DFT results

We ran r2SCAN+rVV10 on the (1 1 0) facet of zincblende AlN (9.3 Å thin film) and found that its ionization potential (IP) is 5.9 eV. Experiment gives AlN (P63mc) an ionisation energy of 9.5 eV (air-exposed epitaxial film, unchanged after sputter and anneal, synchrotron ARUPS).
When the (1 1 0) facet of tetragonal ordered Mg0.5Cd0.5Se (I-42d) (8.5 Å thin film) is calculated with PBE0@PBE, the ionization potential (IP) is 7.0 eV.
When a sheet of CdZnCl4 (C2/m) (3 layers) is calculated with r2SCAN+D3(BJ), the ionization potential (IP) is 8.2 eV.
When C substituting for N in a sheet of BN (1 in 16) is calculated with DFT (PBE), the ionization potential (IP) is 5.5 eV.
We ran DFT (PBEsol) on a freestanding sheet of SiGe5P6 (remark: doubtful: the result may have an error that comes from the set-up or the analysis) and found that its ionization potential (IP) is 5.7 eV.
When the (11-20) facet of α-Bi2Mg3 (P-3m1) (7.0 Å thin film) is calculated with DFT (PBE) (remark: doubtful: the k-points may have missed a band edge, or a crossing of bands), the ionization potential (IP) is 4.0 eV.
We ran DFT (r2SCAN) on the (1 1 0) facet of tetragonal Zn6K2O7 (P42/mnm) (7.7 Å thin film) and found that its ionization potential (IP) is 3.3 eV.
When the (1 0 0) facet of orthorhombic ordered Sn0.25Si0.75 (Pmma) (4.0 Å layer with hydrogen surface passivation) is calculated with DFT-LDA, the ionization potential (IP) is 4.8 eV.
When the (0 1 0) facet of orthorhombic AlGa2As3 (Imm2) (12.1 Å thin film) is calculated with DFT-LDA, the ionization potential (IP) is 5.2 eV.
We ran DFT (r2SCAN) on the (11-20) facet of rhombohedral GaBSb2 (R3m) (4.0 Å thin film) and found that its ionization potential (IP) is 5.2 eV.
We ran HSE06@PBE on a freestanding sheet of rhombohedral ordered In0.5Ga0.5Se0.5Te0.5 (R3m) (1 monolayer) (remark: doubtful) and found that its ionization potential (IP) is 6.2 eV.
When a sheet of CdSbSe3 (C2/m) (2 layers) is calculated with PBE+D3(BJ) (remark: doubtful: the cells may differ in a second way, such as a distortion that only some of them made, so their differences needn't come from the stated change), the ionization potential (IP) is 5.8 eV.
When the (11-20) surface of CaAl2PbSi (P3m1) (4.3 Å film) is calculated with DFT (PBEsol), the ionization potential (IP) is 4.3 eV.
When a freestanding sheet of tetragonal Sn3PbO4 (P4mm) (2-layer stack) is calculated with PBE+D3(BJ) (remark: doubtful), the ionization potential (IP) is 3.8 eV.
We ran DFT (PBE) on the (100) surface of Cu3In2AlO6 (C2/m) (7.1 Å film) and found that its ionization potential (IP) is 5.6 eV.
We ran PBE+D3(BJ) on a freestanding sheet of rhombohedral BiSbTe3 (R3m) (3-layer stack) (remark: doubtful) and found that its ionization potential (IP) is 4.8 eV.